Computed values

Formula & Symmetry & System & Functional & Result \\
\hline
RbLiCrO$_{4}$ & #173 & - & evGW@r2SCAN & computed smallest direct gap 7.506 eV \\
3R-CuInO$_{2}$ & - & -1% uniaxial strain along [1-100] & HSE06 & computed smallest direct gap 2.640 eV \\
GeSSe & #186 & - & HSE06 & computed smallest direct gap 1.126 eV; hole mass (harmonic mean over directions) 0.499 m_e \\
C$_{10}$H$_{4}$Cl$_{4}$N$_{2}$O$_{2}$ & #15 & at 1.5 GPa & HSE06+D3(BJ) & computed smallest direct gap 3.644 eV \\